First-principles data

With r2SCAN, we obtain for AgTaP₂O₆(P₂O₇) [P2₁2₁2₁] a theoretical E_g (direct) of 2.36 eV and a theoretical electronic band gap E_g with SOC included of 2.18 eV.